Simulation summary

rhombohedral Sc2InGaO6 (scandium indium gallium oxide) (R3); SevenNet-0 (machine-learned potential); lowest optical-branch frequency at the BZ center (negative for an imaginary mode): 153.7 cm⁻¹
tetragonal GaBP2 (P-4m2), on the lattice of InBP2; r²SCAN; lowest optical-branch frequency at the BZ center (negative for an imaginary mode): 183.3 cm⁻¹
tetragonal B2PN (P-4m2), on the lattice of B2AsN; PET-OMAD-S (machine-learned potential); lowest optical-branch frequency at the BZ center (negative for an imaginary mode): 390.5 cm⁻¹
monoclinic Ti4CN3 (C2/m); PET-OMat-S (machine-learned potential); lowest optical-branch frequency at the BZ center (negative for an imaginary mode): 193.9 cm⁻¹
orthorhombic InTaO4 (indium tantalum oxide) (Cmmm), +2% biaxial strain in the (100) plane, other dimensions held; GGA-PBE; lowest optical-branch frequency at the BZ center (negative for an imaginary mode): -109.8 cm⁻¹; mean high-frequency relative permittivity: 5.095; long-wavelength index of refraction (isotropic average): 2.257
trigonal Mo-Rh compound Mo2Rh3 (P-3m1); MACE-MPA-0 (machine-learned potential); lowest optical-branch frequency at the BZ center (negative for an imaginary mode): -57.61 cm⁻¹
rhombohedral ScInGa2O6 (scandium indium gallium oxide) (R3); GGA-PBEsol; lowest optical-branch frequency at the BZ center (negative for an imaginary mode): 148.6 cm⁻¹; mean high-frequency relative permittivity: 4.656; long-wavelength index of refraction (isotropic average): 2.158; n_e − n_o: -0.044
monoclinic ordered Ge0.3Si0.7 (Cm); SevenNet-l3i5 (machine-learned potential); lowest optical-branch frequency at the BZ center (negative for an imaginary mode): 83.66 cm⁻¹
monoclinic ZrGeSiO6 (P2); rigid-ion Morse (force field); lowest optical-branch frequency at the BZ center (negative for an imaginary mode): -38.94 cm⁻¹
orthorhombic MgCdZnO3 (magnesium cadmium zinc oxide) (Imm2), +3% uniaxial strain along [100], other dimensions held; GGA-PBE; lowest optical-branch frequency at the BZ center (negative for an imaginary mode): 82.97 cm⁻¹
rhombohedral Ga7P5As2 (R3m); SevenNet-0 (machine-learned potential); lowest optical-branch frequency at the BZ center (negative for an imaginary mode): 32.98 cm⁻¹
Ca3HfTi2O9 (P-3m1); MACE-MPA-0 (machine-learned potential); lowest optical-branch frequency at the BZ center (negative for an imaginary mode): -179.2 cm⁻¹
ScAl3N4 (P3m1); GGA-PBEsol; lowest optical-branch frequency at the BZ center (negative for an imaginary mode): 119.6 cm⁻¹
monoclinic ordered Mg0.5Zn0.5O (C2/m); GGA-PBEsol; lowest optical-branch frequency at the BZ center (negative for an imaginary mode): 146.9 cm⁻¹; mean high-frequency relative permittivity: 4.140; long-wavelength index of refraction (isotropic average): 2.035
cubic Ba3NSb (Pm-3m), on the lattice of Sr3NSb; LDA; lowest optical-branch frequency at the BZ center (negative for an imaginary mode): -374.5 cm⁻¹
trigonal Cd3SeTe2 (P3m1), -2.4% uniaxial strain along [0001]; PET-MAD-S 1.6 (machine-learned potential); lowest optical-branch frequency at the BZ center (negative for an imaginary mode): 19.37 cm⁻¹
KLaHf2O6 (Pmm2); SevenNet-l3i5 (machine-learned potential); lowest optical-branch frequency at the BZ center (negative for an imaginary mode): 42.93 cm⁻¹
ZrTaSe2Te2 (P2/m); SevenNet-l3i5 (machine-learned potential) (remark: doubtful: it relaxed to a cell whose proportions differ from the given one's by over 8%); lowest optical-branch frequency at the BZ center (negative for an imaginary mode): 30.72 cm⁻¹
orthorhombic Ta-W compound TaW (Cmmm), +2.4% biaxial strain in the (001) plane, other dimensions held; EAM (force field); lowest optical-branch frequency at the BZ center (negative for an imaginary mode): 99.59 cm⁻¹
monoclinic InSc3B2N6 (C2); PET-MAD-S 1.6 (machine-learned potential); lowest optical-branch frequency at the BZ center (negative for an imaginary mode): -107.7 cm⁻¹
hexagonal ordered Sn0.5Ge0.5 (P63mc), -0.8% uniaxial strain along [11-20]; PET-OMat-S (machine-learned potential); lowest optical-branch frequency at the BZ center (negative for an imaginary mode): 31.72 cm⁻¹
MgZn2SeTe2 (P3m1); GGA-PBE; lowest optical-branch frequency at the BZ center (negative for an imaginary mode): 39.81 cm⁻¹
AuCu3-type ScIn3 (Pm-3m), -3.6% uniaxial strain along [111], other dimensions held; GGA-PBEsol; lowest optical-branch frequency at the BZ center (negative for an imaginary mode): 93.89 cm⁻¹
half-Heusler CoTiSb, at 4 GPa; rev-vdW-DF2; lowest optical-branch frequency at the BZ center (negative for an imaginary mode): 240.5 cm⁻¹
hexagonal AlGaNSb (P-6m2); SevenNet-0 (machine-learned potential); lowest optical-branch frequency at the BZ center (negative for an imaginary mode): -285.7 cm⁻¹
rhombohedral Cd2AsBr (R3m); LDA; lowest optical-branch frequency at the BZ center (negative for an imaginary mode): 28.98 cm⁻¹
CuPt-ordered GaP0.5As0.5 (R3m), +2.25% biaxial strain in the (0001) plane, other dimensions held; GGA-PBE; lowest optical-branch frequency at the BZ center (negative for an imaginary mode): 70.70 cm⁻¹
trigonal TiSnSe4 (titanium tin selenide) (P3m1), +1.5% uniaxial strain along [0001]; PET-MAD-S 1.6+D3(BJ) (machine-learned potential); lowest optical-branch frequency at the BZ center (negative for an imaginary mode): 19.21 cm⁻¹
trigonal AgLaOSe (P3m1); GGA-PBEsol; lowest optical-branch frequency at the BZ center (negative for an imaginary mode): 46.19 cm⁻¹
orthorhombic CsCuO2 (cesium copper oxide) (Cmcm); GGA-PBEsol; lowest optical-branch frequency at the BZ center (negative for an imaginary mode): 54.76 cm⁻¹
CuMnSb (F-43m); GGA-PBE (remark: not the ground state); lowest optical-branch frequency at the BZ center (negative for an imaginary mode): 144.5 cm⁻¹
2H-Au; GGA-PBE; lowest optical-branch frequency at the BZ center (negative for an imaginary mode): 34.55 cm⁻¹